Simulation summary

vanadium molybdenum nitride (VMoN$_2$) (space group No. 44) / PBEsol / ρ: 7.940 g/cm^3 / average distance from each atom to its closest neighbor: 2.098 angstrom / cell parameter a: 2.791 angstrom / lattice parameter b: 5.434 angstrom / c-axis length: 4.824 angstrom / average distance from the V site to its 6 nearest neighbors: 2.103 angstrom
In$_2$AlP$_2$Sb (space group No. 119) / r2SCAN / ρ: 4.596 g/cm^3 / average distance from each atom to its closest neighbor: 2.535 angstrom / cell parameter a: 4.223 angstrom / c-axis length: 17.84 angstrom / average distance from the P site to its 4 nearest neighbors: 2.504 angstrom
tantalum aluminum boride (TaAl$_2$B$_6$) (space group No. 166) / PBEsol / ρ: 6.357 g/cm^3 / average distance from each atom to its closest neighbor: 1.949 angstrom / cell parameter a: 5.169 angstrom / c-axis length: 10.15 angstrom / average nearest-neighbor distance around Al (CN = 12): 2.414 angstrom / average nearest-neighbor distance around Ta (CN = 12): 2.416 angstrom
Cu4I3Cl (space group P-43m) / PBEsol / ρ: 5.733 g/cm^3 / average distance from each atom to its closest neighbor: 2.432 angstrom / cell parameter a: 5.791 angstrom / average nearest-neighbor distance around I (CN = 4): 2.563 angstrom / average nearest-neighbor distance around Cl (CN = 4): 2.353 angstrom
Nb-Al compound NbAl (space group No. 141) / PBEsol / ρ: 6.041 g/cm^3 / average distance from each atom to its closest neighbor: 2.763 angstrom / cell parameter a: 3.907 angstrom / c-axis length: 8.637 angstrom / average distance from the Nb site to its 12 nearest neighbors: 2.862 angstrom
Pd-Al compound PdAl (space group No. 198) / PBEsol / ρ: 7.765 g/cm^3 / average distance from each atom to its closest neighbor: 2.547 angstrom / cell parameter a: 4.850 angstrom / average distance from the Pd site to its 7 nearest neighbors: 2.598 angstrom; vs measured: a = 4.867 Å (FeSi type (B20), high-temperature phase); PdAl (rhombohedral, R-3): density = 7.75 g/cm³ (298 K, X-ray density, X-ray diffraction)
Nb-Ru-Rh-Ga compound NbRuRhGa (space group No. 99) / r2SCAN / ρ: 10.38 g/cm^3 / average distance from each atom to its closest neighbor: 2.623 angstrom / cell parameter a: 3.018 angstrom / c-axis length: 6.436 angstrom / average distance from the Ga site to its 8 nearest neighbors: 2.606 angstrom
Li-Ca compound LiCa$_3$ (space group No. 221) / PBEsol / ρ: 1.456 g/cm^3 / average distance from each atom to its closest neighbor: 3.715 angstrom / cell parameter a: 5.254 angstrom / average nearest-neighbor distance around Ca (CN = 12): 3.715 angstrom / average nearest-neighbor distance around Li (CN = 12): 3.715 angstrom
tantalum vanadium nitride (TaVN$_2$) (space group No. 187) / PBEsol / ρ: 11.27 g/cm^3 / average distance from each atom to its closest neighbor: 2.113 angstrom / cell parameter a: 2.838 angstrom / c-axis length: 5.490 angstrom / average distance from the V site to its 6 nearest neighbors: 2.087 angstrom
half-Heusler TiCoSb, +2.4% biaxial strain in the (001) plane / PBEsol / ρ: 7.460 g/cm^3 / average distance from each atom to its closest neighbor: 2.548 angstrom / shortest bond length from Co to its first coordination sphere: 2.548 angstrom / maximum distance from Co to its first-shell neighbors: 2.548 angstrom / strain along the (001) plane normal: -1.428 %
D022 NbAl$_3$ / PBEsol / ρ: 4.609 g/cm^3 / average distance from each atom to its closest neighbor: 2.704 angstrom / cell parameter a: 3.824 angstrom / c-axis length: 8.568 angstrom / average distance from the Nb site to its 12 nearest neighbors: 2.815 angstrom; vs measured: a = 3.841, c = 8.641 Å; NbAl3 (DO22, I4/mmm): density = 4.5 g/cm³ (approximate)
vacancy-ordered double perovskite Rb$_2$PdBr$_6$ / PBEsol / ρ: 4.577 g/cm^3 / average distance from each atom to its closest neighbor: 2.732 angstrom / cell parameter a: 10.32 angstrom / average distance from the Pd site to its 6 nearest neighbors: 2.470 angstrom; vs measured: a = 10.25 Å (K2PtCl6 type)